Crystal, Space group, Case, experiment, Method, Remark, Result
Sc4As3Se, Cmmm, (201) surface, -, r²SCAN, -, surface energy 0.67 J/m²
Ca3SbBO3, P63/mmc, "gap: G0W0, wavelength: 589, thickness: 500", -, r²SCAN with independent particles and G0W0's gap, -, spread of the onset of absorption between polarisations 0.01 eV; absorption coefficient at 589 nm 0.00 per μm; limiting solar efficiency of a film 500 nm thick 0.1 %; electronic permittivity by independent particles 4.66; Abbe number 13.0
AgCdAlTe3, C222, "wavelength: 355, thickness: 2000, diameter: 50, bias: 3, gap: HSE06, bands: semilocal", -, "HSE06, with r²SCAN's spin-orbit correction", -, calculated band gap in the photodiode 1.41 eV
GaPbBi, "I4mm, tetragonal", -, -, r²SCAN+rVV10, -, net magnetic moment 0.00 μB per atom
Si2Se, "P2_12_12, orthorhombic", -, -, r²SCAN+rVV10, -, shear modulus 31 GPa; Young's modulus 72 GPa
Hf2Cr2C3, "C2/m, monoclinic", -, -, r²SCAN, -, density 10.00 g/cm³; energy above competing phases 56 meV/atom; cohesive energy 6.64 eV/atom; states at Fermi level 0.35 per eV per atom
Ti2CdC, P63/mmc, -, -, r²SCAN, -, phonon-limited resistivity at 300 K along the best direction 11.79 μΩ cm
HfVO4, "P2/c, monoclinic", -, -, r²SCAN+U, -, shear modulus 104 GPa; Young's modulus 273 GPa
Th3N4, R-3m, -, -, Boltzmann equation in r²SCAN, -, "share of the lattice thermal conductivity that is tunnelling between modes at 300 K by the Boltzmann equation in r2SCAN 6.00 %; ratio of the best direction's lattice thermal conductivity to the worst's at 300 K by the Boltzmann equation in r2SCAN 1.30; lattice thermal conductivity in its worst direction at 300 K by the Boltzmann equation in r2SCAN 4.57 W/(m K); mean width of the phonons, as a share of their frequency, in r2SCAN at 300 K 3.3 %; mean lattice thermal conductivity in r2SCAN at 300 K 5.49 W/(m K)"
Li5Cr2V3O10, P-1, -, -, r²SCAN+U, -, volume 8.8 Å³ per atom
PbMnO(BO3), "Pnma, orthorhombic", -, -, r²SCAN, -, density 6.44 g/cm³; energy above competing phases -24 meV/atom; cohesive energy 5.46 eV/atom
Na2CaP4O12, "P4/nbm, tetragonal", -, -, r²SCAN, without LO-TO splitting, highest zone-center phonon frequency 1277 cm⁻¹
huanzalaite (MgWO4), -, -, -, "r²SCAN with the gap of HSE06, with independent particles", -, highest principal long-wave refractive index 2.14; energy of the single oscillator that stands for its dispersion 8.5 eV
Cu2CdGeTe3Se, Cm, -, -, r²SCAN+rVV10, -, lattice thermal conductivity in its best direction at 300 K by the Boltzmann equation in r2SCAN 4.52 W/(m K)
RbAg2AsS4, "I-42m, tetragonal", -, -, HSE06, -, calculated band gap 1.88 eV
AgCuZnSiTe4, "I-4, tetragonal", "temperature: 300, mass of: Ag, mass: 197.0", -, "Boltzmann equation in r²SCAN+rVV10, with Ag's mass set to 197", -, "share of the lattice thermal conductivity that is tunnelling between modes at 300 K by the Boltzmann equation in r2SCAN, with one element's mass changed 3.31 %; share of the heat-carrying phonons' scattering that is by four-phonon collisions at 300 K by the Boltzmann equation in r2SCAN, with one element's mass changed 15.0 %; free path beyond which half of the heat is carried at 300 K by the Boltzmann equation in r2SCAN, with one element's mass changed 67.5 nm; lattice thermal conductivity along a at 300 K by the Boltzmann equation in r2SCAN, with one element's mass changed 2.22 W/(m K); lattice thermal conductivity along b at 300 K by the Boltzmann equation in r2SCAN, with one element's mass changed 2.22 W/(m K); lattice thermal conductivity along c at 300 K by the Boltzmann equation in r2SCAN, with one element's mass changed 1.71 W/(m K)"
HfRh2, Pnma, -, -, "phonons alone in r²SCAN, at 300 K", -, mean free path of electrons at 300 K in r2SCAN 6.2 nm
ordered Hg0.5Zn0.5S, "P-4m2, tetragonal", -, -, r²SCAN+rVV10, -, lattice thermal conductivity in its best direction at 300 K by the Boltzmann equation in r2SCAN 2.72 W/(m K)
delafossite CuGaO2, R-3m, -, -, r²SCAN+U, -, free path beyond which half of the heat is carried at 300 K by the Boltzmann equation in r2SCAN+U 138.1 nm; share of the heat-carrying phonons' scattering that is by four-phonon collisions at 300 K by the Boltzmann equation in r2SCAN+U 12.0 %
CuMgGaTe3, "Cm, monoclinic", -, -, r²SCAN+rVV10, -, density 5.15 g/cm³; energy above competing phases 38 meV/atom; cohesive energy 3.27 eV/atom
ordered In0.5Al0.5Sb, "R3m, rhombohedral", "temperature: 300, grain: 20", -, "Boltzmann equation in PET-MAD, on a structure that the potential relaxed and DFT didn't", -, share of the lattice thermal conductivity that is tunnelling between modes at 300 K by the Boltzmann equation in a learned potential 0.43 %; share of the heat-carrying phonons' scattering that is by four-phonon collisions at 300 K by the Boltzmann equation in a learned potential 19.8 %; free path beyond which half of the heat is carried at 300 K by the Boltzmann equation in a learned potential 150.6 nm; lattice thermal conductivity along a at 300 K by the Boltzmann equation in a learned potential 15.25 W/(m K); lattice thermal conductivity along b at 300 K by the Boltzmann equation in a learned potential 15.25 W/(m K); lattice thermal conductivity along c at 300 K by the Boltzmann equation in a learned potential 12.19 W/(m K)
CaV4S8, "F-43m, cubic", -, -, r²SCAN, -, net magnetic moment 0.46 μB per atom
zinc-blende GaP, -, -, formation enthalpy = -102 kJ/mol (cubic), HSEsol, -, formation energy -0.51 eV per atom
Y3In5O12, "Ia-3d, cubic", -, -, "r²SCAN, of the electrons alone, at long wavelengths", -, birefringence 0.000; refractive index 2.044